Simulation summary

Task: estimate the r2SCAN meta-GGA result for InNb6Se5Te3 in P-6, no. 174.
Answer: shear modulus G 47 GPa and Young's modulus E 119 GPa

Q: What does r2SCAN+rVV10 give for LiCuTe in F-43m?
A: The net magnetization is 0.00 μ_B/atom.

Q: What does r2SCAN+rVV10 give for BInSe5Sn in P3, no. 143 (remark: without spin-orbit coupling)?
A: The calculated Eg is 0.09 eV.

Q: What does HSE06 hybrid DFT give for Cs2CuNbS4 in Imm2, no. 44?
A: The calculated lowest direct bandgap is 3.11 eV and the calculated band gap in the presence of spin-orbit coupling is 2.91 eV.

Q: What does r2SCAN meta-GGA give for MgO4Sc2 in Cmc2_1, no. 36?
A: The bulk modulus K is 176 GPa.

Q: What does r2SCAN meta-GGA give for the (10-10) surface of Be3CsF9Mg in P-6c2, no. 188?
A: The surface energy per unit area is 0.61 J/m².

Q: What does r2SCAN+rVV10 give for Au2Se in Pn-3m, no. 224?
A: The ΔEf is 0.10 eV per atom.

Q: What does r2SCAN meta-GGA give for Au3BiCaF2 in P2_1/c, no. 14?
A: The net magnetization is 0.00 μ_B/atom.

Task: estimate the r2SCAN meta-GGA result for the (010) surface of CdHf2O5 in Cc, no. 9.
Answer: surface energy per unit area 1.45 J/m²

Task: estimate the r2SCAN meta-GGA result for Cu2PtTi in P4_2/mnm, no. 136.
Answer: calculated density 11.41 g/cm^3, energy above the convex hull of competing phases -26 meV atom⁻¹, E_coh per atom 5.08 eV per atom and DOS at the Fermi level 0.29 per eV per atom

Q: What does r2SCAN+rVV10 give for RuS3Ti in P-31c, no. 163?
A: The ΔEf is -1.14 eV per atom.

Task: estimate the r2SCAN+U result for Co2GeO5 in Pnma.
Answer: calculated density 5.00 g/cm^3 and energy above the convex hull of competing phases 130 meV atom⁻¹